First-principles data

According to DFT (r2SCAN), K₄CePu₃O₁₂ (P-1) has a hole mass (at 2° from [110]) of 3.1 m_e, a hole mass (at 2° from [1−10]) of 5.2 m_e and a hole mass (normal to the ab plane) of 7.5 m_e.
According to r2SCAN+U+rVV10, FeAuBr₄ (P-42c) has a hole mass (in the ab plane) of 2.7 m_e and a hole mass (along c) of 1.4 m_e.
According to DFT (r2SCAN), LuP₅O₁₄ (C2/c) has a hole mass (along c) of 4.2 m_e, a hole mass (along a) of 11 m_e and a hole mass (along b) of 16 m_e.
At the DFT (r2SCAN) level, Pd2As2O7 (C2/c) shows a hole mass (along b) of 9.2 m_e, a hole mass (at 13° from [10−1]) of 14 m_e and a hole mass (at 14° from [101]) of 15 m_e.
At the DFT (r2SCAN) level, FrCuF₅ (Immm) shows a hole mass (along a) of 0.20 m_e, a hole mass (along c) of 14 m_e and a hole mass (along b) of 24 m_e.
At the r2SCAN+rVV10 level, CsBBr₄ (Cmcm) shows a hole mass (along a) of 4.1 m_e, a hole mass (along b) of 5.6 m_e and a hole mass (along c) of 26 m_e.
According to r2SCAN+rVV10, C₁₆H₁₆BClFeO₃ (P-1) has a hole mass (at 12° from b) of 16 m_e and a hole mass (at 28° from the normal to the bc plane) of 41 m_e.
According to DFT (r2SCAN), barium hafnium sulfide (Pnma) has a hole mass (along a) of 0.42 m_e, a hole mass (along b) of 0.88 m_e and a hole mass (along c) of 2.1 m_e.